Calculated properties

orthorhombic TaW2Mo (Immm, orthorhombic) by r2SCAN → volume per atom 16 Å^3/atom
tetragonal YbPt2Si2 (I4/mmm, tetragonal) by r2SCAN → Bader partial charge averaged over Yb sites 1.52 e, Bader partial charge averaged over Pt sites -1.34 e, Bader partial charge averaged over Si sites 0.57 e
tetragonal (PCl4)(Cl3) (P-421m, tetragonal) by r2SCAN with spin–orbit coupling → valence-band spin splitting Δv 19 meV, valence-band spin-splitting strength αv 0.09 eV Å, conduction-band spin splitting Δc 0.00 meV
tetragonal Sc4GeTe3 (I4/mmm, tetragonal) by r2SCAN → Vzz at the Ge nucleus -6.80 ×10²¹ V/m², EFG asymmetry parameter η at the Ge site 0.00, unsigned quadrupole coupling constant (QCC) of Ge 32.2 MHz, highest Ge NQR frequency 5.37 MHz
cubic Cu3Sn (Pm-3m, cubic) by r2SCAN → reflectivity for light of wavelength 450 nm 54 %, reflectivity for light of wavelength 550 nm 77 %, reflectivity for light of wavelength 633 nm 83 %, reflectivity for light of wavelength 650 nm 83 %
tetragonal SrHfPt2Al (I-4m2, tetragonal) by r2SCAN → volume per atom 22 Å^3/atom
Sr2RhPd3As4 (P-4m2) by r2SCAN → dip position in the reflection spectrum 400 nm, reflectance R(λ_dip) 27 %
tetradymite-type Sb2Te2Se by r2SCAN+rVV10 → effective mass of electrons 0.12 mₑ
orthorhombic KCu(CO3)F (Pmc21, orthorhombic) by r2SCAN+U → Vzz at the K nucleus -1.95 ×10²¹ V/m², EFG asymmetry parameter η at the K site 0.66, unsigned quadrupole coupling constant (QCC) of K 2.85 MHz, highest K NQR frequency 1.52 MHz, Vzz at the Cu nucleus -16.4 ×10²¹ V/m², EFG asymmetry parameter η at the Cu site 0.33
Mo3PtB3 (Cmcm) by r2SCAN → Im ε_inter at ħω = 0.5 eV 60, Im ε_inter at ħω = 0.75 eV 67, Im ε_inter at ħω = 1 eV 50, Im ε_inter at ħω = 1.25 eV 42, Im ε_inter at ħω = 1.5 eV 39, Im ε_inter at ħω = 2 eV 31
monoclinic Ag4Au3Sn2 (C2/m, monoclinic) by r2SCAN → Im ε_inter at ħω = 0.5 eV 108, Im ε_inter at ħω = 0.75 eV 69, Im ε_inter at ħω = 1 eV 41, Im ε_inter at ħω = 1.25 eV 28, Im ε_inter at ħω = 1.5 eV 22, Im ε_inter at ħω = 2 eV 13
rhombohedral K4La3PrSe8 (R-3m, rhombohedral) by r2SCAN+rVV10 → electron DOS effective mass 0.98 mₑ, effective density of states for electrons at room temperature 2.4e+19 cm^-3, energy of the next conduction band above the lowest one 0.02 eV, mh 1.1 mₑ, hole density-of-states effective mass 1.9 mₑ, NV (300 K) 6.4e+19 cm^-3